## iPrOH adsorbed on α-cristobalite SiO2(101) with 4.9 single silanols per nm², molecular adsorption, coverage 0.61 nm⁻²
ωB97M-V//r2SCAN+rVV10 results
remark: the same calculation in r2SCAN+rVV10 missed its lab check
adsorption energy (negative if bound): -0.87 eV

## TiBr4 on the 2×1 reconstructed Si(100) surface terminated by one Cl per dimer atom, molecular adsorption, coverage 0.85 nm⁻²
RPBE-D3//r2SCAN+rVV10 results
remark: not checked against measurements
adsorption energy (negative if bound): -0.34 eV